Computed values

Compound, System, Functional, Site-projected magnetic moment of the Br (atomic spheres) at 16.5 fs [μ_B], Site-projected magnetic moment of the Br (atomic spheres) at 35.34 fs [μ_B], Site-projected magnetic moment of the Br (atomic spheres) at 53.53 fs [μ_B], Site-projected magnetic moment of the Br (atomic spheres) at 79.4 fs [μ_B], Site-projected magnetic moment of the Br (atomic spheres) at 110.61 fs [μ_B], Site-projected magnetic moment of the Br (atomic spheres) at 140.23 fs [μ_B]
initially adsorbate-free Mo(110) slab with Br added at an areal density of 3.6 nm⁻², "recoil ejection of Br from the surface, outermost surface Br, 3-fold coordinated to Mo, one run after a 4.458 eV kick straight out along the normal, lateral cell area 0.84 nm², 0 K", r2SCAN molecular dynamics, 0.00, 0.00, 0.00, 0.00, 0.00, 0.00